Calculated properties

At the PBEsol level, Be₃Cd₂Zn₂S₇ (beryllium cadmium zinc sulfide) [R3m] (at the lattice parameters of Be₃Cd₂Zn₂Se₇) shows a calculated E_gap of 1.52 eV.
According to r²SCAN, VTi₃Si₂Ge₂ [Pmmm] ((001) plane strained biaxially by -1.6%) has an atomic volume of 14.6 A^3/atom.
At the revPBE+D3(BJ) level, NaP₂BiSe₆ [P2₁] shows a harmonic mean of the directional hole effective masses of 1.341 m₀.
At the PET-MAD-S 1.6 (machine-learned potential) level, SiCO₄ [P2₁] ((010) plane strained biaxially by +2.4%) shows an atomic volume of 11.0 A^3/atom.
According to optB88-vdW, GaCuSiO₄ [Cc] ((001) in-plane biaxial strain of +3%, no out-of-plane cell relaxation) has a harmonic mean of the directional hole effective masses of 2.891 m₀.
According to PBE, InGa3Sb4 [Pm] (-4.5% uniaxial strain along [001]) has an elastic strain energy of 13.43 meV/atom and a uniaxial stress (tension positive) of -3.011 GPa.
At the MACE-MPA-0 (machine-learned potential) level, VWO₅ (vanadium tungsten oxide) [I4mm] (external pressure of 3 GPa) shows an atomic volume of 17.0 A^3/atom.
According to EAM (force field), Co₂NiPt intermetallic [I4/mmm] has a bulk modulus B of 196 GPa.
According to PBE+U, InFeMo₂O₈ (indium iron molybdenum oxide) [P1] has a maximum spin magnetic moment on a single atom of 3.750 Bohr magnetons.
According to PBEsol, a sheet of SnZnTe2 (-1.5% biaxial strain in its plane) has an average distance from each atom to its closest neighbor of 2.673 Å, a distance between the outermost atomic planes of 5.112 Å, a shortest Sn–neighbor distance in the first coordination shell of 2.713 Å and a longest Sn bond length in the first coordination shell of 2.910 Å.
At the RPBE level, Ti [Fm-3m] shows a bulk modulus B of 104 GPa. In the lab, Ti (phase not stated) shows a bulk modulus of 109.5 GPa (80 K).
At the PBE level, TiRu3O8 [Immm] (+0.8% biaxial strain in the (001) plane) shows an electronic density of states near the Fermi level (within about 0.4 eV) of 0.655 states/eV per atom, an elastic strain energy of 2.094 meV/atom and a direction-averaged in-plane stress σip (positive for tension) of 4.162 GPa.
According to PBE+D3(BJ), Bi3SbS6 [R3m] has an electron effective mass m* of 0.21 m₀.
According to PBE, a freestanding sheet of WSeTe has a lattice parameter along the a axis of 3.438 Å, an average distance from each atom to its closest neighbor of 2.620 Å, a distance between the outermost atomic planes of 3.500 Å, a shortest Te–neighbor distance in the first coordination shell of 2.729 Å and a longest Te bond length in the first coordination shell of 2.729 Å.
According to PBE, HfZrMo₂O₈ (hafnium zirconium molybdenum oxide) [C222] has a total magnetic moment per atom of 0.30 Bohr magnetons per atom.
According to PBEsol, GaAlO₃ (gallium aluminum oxide) [R3m] ((0001) plane strained biaxially by +2%) has an electron effective mass m* of 0.29 m₀.